Calculated properties

Compound & Symmetry & Case & Theory & Remark & Result \\
\hline
tetragonal hafnium molybdenum antimonide (Hf₂MoSb) & P4/mmm & - & rVV10 & - & volume 20.5 Å³ per atom \\
zinc-blende ZnSe & F-43m & +2.25% uniaxial strain along [110] & mBEEF & - & energy relative to the unstrained cell 1.267 meV/atom; uniaxial stress, positive in tension 1.794 GPa \\
tetragonal Hf-Cu-Al compound HfCuAl & P4/nmm & - & SevenNet-l3i5 (machine-learned potential) & - & elastic constant C44 26.30 GPa; Poisson's ratio (Hill average) 0.380; longitudinal speed of sound in a polycrystal 4.382 km/s; transverse speed of sound in a polycrystal 1.930 km/s; elastic Debye temperature 254.3 K \\
tetragonal Ta-Hf compound Ta₂Hf₅ & I4/mmm & - & PET-OMAD-S (machine-learned potential) & - & lowest optical phonon at the zone centre (negative if imaginary) 42.97 cm⁻¹ \\
hexagonal Ti-Mg compound TiMg₂ & P6/mmm & - & BEEF-vdW & - & elastic Debye temperature 411.0 K \\
tetragonal strontium iridium cobalt silicide (SrIrCoSi₂) & I4̄m2 & - & PBEsol & - & elastic constant C33 121.4 GPa; elastic constant C44 90.77 GPa; Drude plasma energy (mean over directions) 3.847 eV; Drude plasma energy (in the basal plane) 3.380 eV; Drude plasma energy (along c) 4.643 eV; resistivity times mean free path, ρλ (mean over directions) 19.04 10⁻¹⁶ Ω m² \\
monoclinic YScGe₂O₇ & C2 & - & PBEsol & doubtful & hole mass (harmonic mean over directions) 1.884 m_e \\
rhombohedral lutetium rhodium fluoride (LuRhF₆) & R3̄ & - & PET-MAD-S 1.6+D3(BJ) (machine-learned potential) & - & bulk modulus 24 GPa \\